First-principles data

LaAg2Sn in P63/mmc was studied in DFT (r2SCAN), where its density of states within about 0.4 eV of the Fermi level equals 0.580 states/eV per atom.
Within hybrid DFT (HSE06), substitutional cadmium on the niobium site (CdNb) in D022 NbPd3 in I4/mmm (doped with 11.1% cadmium) is found to have a density of states within about 0.4 eV of the Fermi level of 0.347 states/eV per atom.
Within DFT-PBEsol, a neutral Ga-on-P antisite in FrGaP in Immm (30-atom cell) is found to have a density of states within about 0.4 eV of the Fermi level of 0.255 states/eV per atom.
Rh2Al5 in P63/mmc was studied in r²SCAN+D3(BJ)-ATM+SOC, where its density of states within about 0.4 eV of the Fermi level equals 0.155 states/eV per atom.
Within DFT (r2SCAN), Sn2GeSi9 in P3m1 is found to have a density of states within about 0.4 eV of the Fermi level of 0.083 states/eV per atom.
Within hybrid DFT (HSE06), S substituting for C in Ti2RhC in R-3m (1 in 7) is found to have a density of states within about 0.4 eV of the Fermi level of 0.421 states/eV per atom.
A neutral Ru-on-Al antisite (site 1 of 2) in TiRu5Al4 in P4/mmm (40-atom cell) was studied in DFT-PBEsol, where its density of states within about 0.4 eV of the Fermi level equals 0.673 states/eV per atom.
Within DFT (r2SCAN), substitutional sulfur on the nitrogen site (SN) in Ti2ZnN MAX phase (substituted fraction x = 1/8) is found to have a density of states within about 0.4 eV of the Fermi level of 0.523 states/eV per atom.
A neutral Ti vacancy (site 2 of 2) in Ti3CrN4 in Pmmm (32-atom cell) was studied in hybrid DFT (HSE06), where its density of states within about 0.4 eV of the Fermi level equals 0.237 states/eV per atom, its spin polarisation near the Fermi level equals -23.11 %, its net spin moment of the cell equals 10.37 μB and its largest spin moment on one atom equals 2.488 μB.
Within hybrid DFT (HSE06), Ag2InGa2Sn3 in C222 (remark: doubtful: it relaxed to a cell whose proportions differ from the given one's by over 8%) is found to have a density of states within about 0.4 eV of the Fermi level of 0.353 states/eV per atom and an energy of mixing from Ag2In3Sn3 and Ag2Ga3Sn3 in the C222 structure of -1.328 meV/atom.
Within r²SCAN-L, Ni substituting for Al (11-fold site) in δ-Pd2Al3 in P-3m1 (1 in 27) is found to have a density of states within about 0.4 eV of the Fermi level of 0.301 states/eV per atom.
Sc9Bi3CN2 in P-3m1 was studied in TM, where its density of states within about 0.4 eV of the Fermi level equals 0.811 states/eV per atom.
A neutral missing hafnium atom (VHf) (site 7 of 7) in Hf7TaC6N2 in Cm (48 atoms per supercell) was studied in r²SCAN-L, where its density of states within about 0.4 eV of the Fermi level equals 0.169 states/eV per atom.
Mg5ZnSc3As6 in R3 was studied in DFT (r2SCAN), where its density of states within about 0.4 eV of the Fermi level equals 0.383 states/eV per atom.
A neutral missing silicon atom (VSi) in YAuSi in P63mc (24 atoms per supercell) was studied in MS0, where its density of states within about 0.4 eV of the Fermi level equals 0.446 states/eV per atom.
A neutral missing beryllium atom (VBe) (site 2 of 2) in Be2Ru in P63/mmc (36 atoms per supercell) was studied in DFT (LDA), where its density of states within about 0.4 eV of the Fermi level equals 0.634 states/eV per atom.